The reaction APTES → C9H22NO3Si* + H* (by C-H scission; APTES = (3-aminopropyl)triethoxysilane) on bare W(110) surface (1.13 nm² surface unit cell) was studied in r2SCAN+rVV10, where its transition-state Bader charge of the reacting W atom equals 0.18 e, its transition-state Bader charge of the reacting C atom equals -1.00 e and its transition-state Bader charge of the reacting H atom equals -0.14 e.